Calculated properties

When Pt3Ru2V5 (P2/m) is calculated with r2SCAN meta-GGA, the net magnetic moment is 0.02 μB/atom.

When CuIn2Si2N5 (Pbcm) is calculated with r2SCAN meta-GGA, the net magnetic moment is 0.00 μB/atom.